At the PBEsol+DMFT level, HfZrVSe6 in R3 shows a maximum PM-phase persistent d-shell moment of 1.273 μB, a largest unscreened (instantaneous) d-shell local moment of 2.071 μB and a mass enhancement m*/m of 2.056. According to r²SCAN, LaAu<sub>4</sub>Sn<sub>3</sub> in P4/mmm, no. 123 has an average volume per atom of 23.8 Å^3/atom. At the AM05 level, Zr<sub>2</sub>AuNiCu<sub>2</sub>In<sub>2</sub> in P-4m2, no. 115 (remark: doubtful: it includes the strain energy of another functional's geometry) shows a formation energy from the elements of -0.38 eV atom⁻¹. According to Stillinger-Weber (force field), Cd2Hg2ZnSe3S2 in Cm (+1% biaxial strain in the (100) plane) has an average volume per atom of 25.9 Å^3/atom. At the TM level, Zr3SnSi in Cmmm shows an average volume per atom of 20.4 Å^3/atom. According to LDA, Ba4PtAu in C2/m has an average volume per atom of 41.4 Å^3/atom. According to HSE06+D3(BJ), C<sub>4</sub>H<sub>5</sub>NO<sub>4</sub>Se in P-1, no. 2 (+2.4% uniaxial strain parallel to [010]) has an average volume per atom of 10.7 Å^3/atom. At the HSEsol level, C<sub>6</sub>H<sub>16</sub>ClIN<sub>2</sub>Zn in C2/c, no. 15 (pressure: 1 GPa) shows a calculated direct gap E<sub>g</sub>,dir of 5.903 eV. At the HSE06 level, Ti<sub>5</sub>Ru<sub>3</sub> in P4/mmm, no. 123 shows an average volume per atom of 14.8 Å^3/atom. According to r2SCAN+rVV10, Zr<sub>2</sub>SnS<sub>4</sub>Te<sub>2</sub> in Cm, no. 8 has a density of states N(E) averaged over approximately E<sub>F</sub> ± 0.2 eV of 0.196 states/eV per atom. At the v2-sregTM level, Co5Ni in Cmmm shows a density of states N(E) averaged over approximately E<sub>F</sub> ± 0.2 eV of 1.044 states/eV per atom, a spin polarization near the Fermi level of -73.67 % and a largest on-site spin moment of 1.782 μB. At the r²SCAN level, CaHfPb2O6 in P4mm (remark: doubtful) shows a mean distance between the Hf site and its first-shell neighbors of 1.930 Å. According to HSE06, Cd<sub>4</sub>MgHgSe<sub>4</sub>Te<sub>2</sub> in Pmm2, no. 25 (pressure: 3 GPa) has a calculated direct gap E<sub>g</sub>,dir of 1.263 eV. At the r²SCAN level, Li7Mn5O12 in P2/m (-3% biaxial strain in the (100) plane) shows a calculated bandgap of 0.00 eV. According to HSE06, magnesium ditantalate in P4<sub>2</sub>/mnm, no. 136 (+3% uniaxial strain parallel to [110]) has a mean transverse strain ε<sub>trans</sub> of -0.349 %. According to rMS-RPBEl, Sc<sub>3</sub>TiPd<sub>4</sub> in I4/mmm, no. 139 (+2% (001) biaxial strain) has a density of states N(E) averaged over approximately E<sub>F</sub> ± 0.2 eV of 0.847 states/eV per atom.